[HSE06] NaScBi2O6 [R3]: calculated width of the largest electronic gap close to EF = 2.177 eV, calculated gap between the highest occupied and lowest unoccupied levels = 1.810 eV
[rVV10] InSb5Te9 [P3m1], neutral Sb vacancy (site 4 of 5), 45 atoms/cell: calculated width of the largest electronic gap close to EF = 0.220 eV, calculated gap between the highest occupied and lowest unoccupied levels = 0.000 eV